Calculated properties

exchange reaction NbF₅(g) + BBr₃(g) → NbBrF₄(g) + BBr₂F(g) | PW6B95-D3(BJ)//ωB97X-D3(BJ) (remark: not checked against measurements) | H(TS) − H(separated reactants) at 298 K on the singlet (S = 0) surface: -0.9 kJ/mol
a-SiCN:H with 21 at.% H (modeled as Si₄₆N₃₂C₂₆H₂₈), reaction Si-H + HBr → Si-Br + H2 of one molecule with one Si-H bond, at one 1.49 Å bond picked for a low transition state, with the attacked Si bonded to 1 H and 3 C, and the leaving H to 1 Si, with the molecule beside it, before it reacts | r²SCAN+rVV10 (remark: the glass is a bond-switching model) | Bader charge on the attacked Si atom: 2.72 e | Bader effective charge of the departing H atom: -0.62 e | net atomic charge of the molecule's Br from Bader analysis: -0.31 e | Bader charge of the transferred hydrogen: 0.22 e
amorphous In-Zn oxide (In:Zn = 5:1), O atom (neighbours In at 2.03 Å (which has 6 O), In at 2.03 Å (6 O), In at 2.10 Å (6 O); 3.63 Å from the defect) at an O vacancy holding one H (charge -1; as H on metal; the missing O was bonded to 3 In; nearest metals In at 1.8 Å, In at 2.1 Å, In at 2.4 Å, In at 3.4 Å and In at 3.6 Å) | LAK on r²SCAN geometries (remark: such values missed their lab check; a learned potential made the glass; it may ionize in a larger cell; metals trap two of the electrons, and in HSE06 such forms are almost never as stable as charge +1) | ¹⁷O C_Q: 3.75 MHz | quadrupolar asymmetry parameter η_Q: 0.13
hydroxylated rutile SnO2(110), with 4.7 terminal OH and 4.7 bridging OH per nm², reaction O-H* + GaCl3 → O-GaCl2* + HCl (first ligand exchange), 1.29 nm² cell | transition-state theory on rev-vdW-DF2//r²SCAN+rVV10 (remark: r2SCAN+rVV10 missed its lab check on barriers; a lower path may exist; sensitive to the slab's thickness; the products lie above the transition state) | log10 of the number of barrier crossings per second per free site from the gas at 1 Torr, 400 °C: 3.8
diamond-cubic germanium, Fᵢ-In_Ge associate, using measured cell parameters, net charge 0 | r2SCAN meta-GGA | Bader charge of one Ge atom 2.5 Å from the defect center: -0.12 e | Bader charge of one Ge atom 2.8 Å from the defect center: 0.45 e | q_Bader(Ge) averaged over 2 atoms 3.0 Å from the defect center: -0.15 e | q_Bader(Ge) averaged over 2 atoms 3.7 Å from the defect center: 0.02 e | q_Bader(Ge) averaged over 2 atoms 3.9 Å from the defect center: 0.00 e | Bader charge of one Ge atom 4.0 Å from the defect center: -0.02 e
V_O with added Cl near the a-HfO₂/a-SiO₂ interface, 0.3 Å deep in a-HfO₂, measured from interface 1 | HSE06 hybrid DFT (remark: one site in one model; shallow levels aren't counted) | stable charge state at the VBM of amorphous HfO₂: 1 e | most stable charge state when E_F lies at the CBM of a-HfO₂: -1 e
amorphous indium gallium zinc oxide with an atomic ratio of In:Ga:Zn = 2:1:2, Zn atom (bonded to 4 O; 3.41 Å from the defect) at an O vacancy with one H 3.5 Å away (charge -1; as H on metal; the missing O was bonded to 1 In, 1 Ga and 1 Zn; the metals nearest to the vacant site are Zn at 1.7 Å, In at 1.9 Å, In at 2.4 Å, Zn at 3.3 Å and In at 3.4 Å) | LAK on r²SCAN geometries (remark: such values missed their lab check; a learned potential made the glass; it may ionize in a larger cell; metals trap two of the electrons, and in HSE06 such forms are almost never as stable as charge +1) | ⁶⁷Zn quadrupolar coupling constant C_Q: 22.4 MHz
gaseous FeMe2, name: dimethyliron | binary-encounter-Bethe (BEB) theory on G0W0 levels//ωB97X-D3(BJ) (remark: not checked against measurements) | electron collisional ionisation rate coefficient in a Maxwellian plasma with kT_e = 2 eV: 3.5e-16 m³/s | electron collisional ionisation rate coefficient in a Maxwellian plasma with kT_e = 3 eV: 2.6e-15 m³/s | electron collisional ionisation rate coefficient in a Maxwellian plasma with kT_e = 5 eV: 1.6e-14 m³/s | electron collisional ionisation rate coefficient in a Maxwellian plasma with kT_e = 10 eV: 7.7e-14 m³/s
ZrO₂ in non-crystalline form, reaction Zr-O + H2S → Zr-SH + H-O of one molecule with one Zr-O bond, product state, one 1.96 Å Zr–O bond chosen for a low-energy product, attacked Zr bonded to 6 O, leaving O bonded to 2 Zr at 146° to the reacting bond | r²SCAN+rVV10 (remark: a learned potential made the glass; other bonds change too) | Bader charge on the attacked Zr atom: 2.60 e | Bader effective charge of the departing O atom: -1.36 e | net atomic charge of the molecule's S from Bader analysis: -0.61 e | Bader charge of the transferred hydrogen: 0.64 e
hydroxylated monoclinic HfO2(-111), with 2.3 terminal OH and 2.3 bridging OH per nm², reaction O-H* + O-Hf(NEtMe)3* → (O)2Hf(NEtMe)2* + HNEtMe (later ligand exchange; following O-H* + Hf(NEtMe)4 → O-Hf(NEtMe)3* + HNEtMe; the grafted Hf is bonded to two O of the surface), 1.31 nm² cell | rev-vdW-DF2//r²SCAN+rVV10 (remark: r2SCAN+rVV10 missed its lab check on barriers; a higher saddle may lie on the way; the path ends above the lowest product, and the step's own rise may be far lower) | E_a,overall incl. desorption (largest energy increase from any state to a later one): 1.32 eV
an Al vacancy near the interface of SiO2 on the polar faces of Al0.25Ga0.75N, 5.9 Å into the Al0.25Ga0.75N from interface 1, the metal face, (0001), of Al0.25Ga0.75N against SiO2, at a site bonded to 4 N | TASK (remark: one site in one model; the defect moves or rebonds away from this site; not converged with the cell's size; an unsure charge correction; a broken-symmetry spin state; the same calculation in HSE06 missed its lab check) | (+3/0) charge transition level above the VBM of Al₀.₂₅Ga₀.₇₅N: 0.24 eV
GaAl7N8 [Cm], Li on Ga's site, an ordered alloy, with the pure elements as reservoirs | HSE06 hybrid DFT (remark: not checked against measurements) | midgap formation energy: 2.22 eV | q minimizing the formation energy E_f(q) at E_F = E_g/2 above the VBM: -2 e | formation energy in the +3 charge state with the Fermi level at the valence band maximum: 4.18 eV | formation energy in the +1 charge state with the Fermi level at the valence band maximum: 4.21 eV | formation energy in the 0 charge state with the Fermi level at the valence band maximum: 4.64 eV | formation energy in the -1 charge state with the Fermi level at the valence band maximum: 5.67 eV